Computed values

Task: estimate the the study of a defect (r2SCAN, against HSE06's band edges) result for an iron substitutional on aluminum (FeAl) in zinc-blende AlP.
Answer: ΔE$_f$ of the defect at midgap under optimal growth conditions for its formation 1.53 eV

Q: What does the study of a defect (r2SCAN, against HSE06's band edges) give for bromine at an interstitial site (Br$_{\mathrm{i}}$) in In$_4$SnSe$_4$ in Pa$\bar{3}$, No. 205?
A: The ΔE$_f$ of the defect at midgap under optimal growth conditions for its formation is 0.89 eV and the ΔE$_f$ of the interstitial (E$_F$ at mid-gap, μ of the pure element) is -0.32 eV.

Q: What does the study of a defect (r2SCAN+rVV10, against HSE06's band edges) give for chlorine at an interstitial site (Cl$_{\mathrm{i}}$) in ordered CdSnSb$_{0.5}$As$_{1.5}$ in C2, No. 5?
A: The ΔE$_f$ of the defect at midgap under optimal growth conditions for its formation is 1.95 eV and the ΔE$_f$ of the interstitial (E$_F$ at mid-gap, μ of the pure element) is -0.09 eV.

Task: estimate the the study of a defect (r2SCAN, against HSE06's band edges) result for hydrogen at an interstitial site (H$_{\mathrm{i}}$) in orthorhombic perovskite SrHfO$_3$ in Pnma, No. 62.
Answer: ΔE$_f$ of the defect at midgap under optimal growth conditions for its formation 1.23 eV

Q: What does the study of a defect (r2SCAN, against HSE06's band edges, with one trapped carrier's self-interaction removed) give for a lanthanum substitutional on hafnium (LaHf) in m-HfO$_2$?
A: The ΔE$_f$ of the defect at midgap under optimal growth conditions for its formation is 1.19 eV.

Task: estimate the the study of a defect (r2SCAN, against HSE06's band edges, with one trapped carrier's self-interaction removed) result for a zinc substitutional on gallium (ZnGa) in hexagonal Ga$_2$S$_3$.
Answer: ΔE$_f$ of the defect at midgap under optimal growth conditions for its formation 0.30 eV

Q: What does the study of a defect (r2SCAN+rVV10, against HSE06's band edges, with one trapped carrier's self-interaction removed) give for arsenic at an interstitial site (As$_{\mathrm{i}}$) in CsK$_2$Au$_3$Sb$_2$ in R$\bar{3}$m, No. 166?
A: The ΔE$_f$ of the defect at midgap under optimal growth conditions for its formation is 1.80 eV and the ΔE$_f$ of the interstitial (E$_F$ at mid-gap, μ of the pure element) is 1.63 eV.

Q: What does the study of a defect (r2SCAN, against HSE06's band edges, with one trapped carrier's self-interaction removed) give for a silver substitutional on aluminum (AgAl) in ordered In$_{0.25}$Al$_{0.75}$P in P$\bar{4}$3m, No. 215?
A: The ΔE$_f$ of the defect at midgap under optimal growth conditions for its formation is 1.72 eV.